tetragonal Pd<sub>4</sub>Au<sub>3</sub>In intermetallic (I4/mmm) by DFT (r2SCAN) -> superconducting temperature at other mu star (0.10) 0.00 K, superconducting temperature at other mu star (0.16) 0.00 K
orthorhombic TiRhSi (titanium rhodium silicide) (Pnma) by DFT (r2SCAN) -> superconducting temperature at other mu star (0.10) 8.2 K, superconducting temperature at other mu star (0.16) 4.4 K
D022 Pd<sub>3</sub>In by DFT (r2SCAN) -> superconducting temperature at other mu star (0.10) 0.00 K, superconducting temperature at other mu star (0.16) 0.00 K
cubic ordered W<sub>0.25</sub>Mo<sub>0.75</sub> (Fm-3m) by PBEsol+SOC -> superconducting temperature at other mu star (0.10) 0.75 K, superconducting temperature at other mu star (0.16) 0.00 K
orthorhombic HfTi<sub>2</sub>N (hafnium titanium nitride) (Cmmm) by DFT (r2SCAN) -> superconducting temperature at other mu star (0.10) 0.00 K, superconducting temperature at other mu star (0.16) 0.00 K
ScRhIrSi2 (I-4m2) by PBEsol+SOC -> superconducting temperature at other mu star (0.10) 0.19 K, superconducting temperature at other mu star (0.16) 0.00 K
tetragonal BaPtGe<sub>3</sub> (barium platinum germanide) (I4mm) by PBEsol+SOC -> superconducting temperature at other mu star (0.10) 0.26 K, superconducting temperature at other mu star (0.16) 0.00 K
tetragonal Sc<sub>4</sub>RuPd<sub>3</sub> intermetallic (P4/mmm) by DFT (r2SCAN) -> superconducting temperature at other mu star (0.10) 0.00 K, superconducting temperature at other mu star (0.16) 0.00 K